Simulation summary

rev-vdW-DF2 predicts that orthorhombic BaBr2 in Pnma has a net spin moment of 0.00 μB per atom.
r²SCAN predicts that Al2CuRe in Fm-3m, #225 has a net spin moment of 0.00 μB per atom.
r²SCAN+rVV10 predicts that CaGeTe2 in Fd-3m, #227 has a net spin moment of 0.00 μB per atom.
GGA-PBEsol predicts that Sn2RuY in Cmcm, #63 has a net spin moment of 0.00 μB per atom.
r²SCAN+rVV10 gives HfHg2Cl6 in C2/m, #12 a net spin moment of 0.00 μB per atom.
r²SCAN+rVV10 predicts that Be2LiKF6 in P-1, #2 has a net spin moment of 0.00 μB per atom.
GGA-PBEsol predicts that BaGe3 in P6_3/mmc, #194 has a net spin moment of 0.00 μB per atom.
r²SCAN+rVV10 gives Cu5SnSb3 in Imm2 a net spin moment of 0.00 μB per atom.
r²SCAN+rVV10 predicts that Bi2SeS2 in R-3m has a net spin moment of 0.00 μB per atom.
r²SCAN+rVV10 gives CsPSe3 in C2/c, #15 a net spin moment of 0.00 μB per atom.
r²SCAN gives Cd2HgPt in I4/mmm, #139 a net spin moment of 0.00 μB per atom.
r²SCAN gives MgCsF3 in Pm-3m, #221 a net spin moment of 0.00 μB per atom.
r²SCAN predicts that LiCa3NbN4 in C2/c has a net spin moment of 0.00 μB per atom.
r²SCAN predicts that SnCsSb in P6_3mc, #186 has a net spin moment of 0.00 μB per atom.
GGA-PBEsol gives Ti2TcRh in Fm-3m a net spin moment of 0.00 μB per atom.
rev-vdW-DF2 gives ScOBr in Pmmn, #59 a net spin moment of 0.00 μB per atom.